Simulation summary

At the HSE06 on r2SCAN geometries level, an In atom (bonded to 5 O and 1 H; to 5 O without the defect; 1.79 Å from the defect) at interstitial H (charge -1; as H on metal; nearest metals Zn at 1.7 Å, In at 1.8 Å, Zn at 2.8 Å, In at 2.8 Å and Ga at 2.9 Å) in amorphous InGaZnO4 (remark: such values missed their lab check, which had only other elements; a learned potential made the glass; usually not the lowest form at this charge; the sign means little, as η is near 1) shows a ¹¹⁵In quadrupolar coupling constant C_Q of -361 MHz.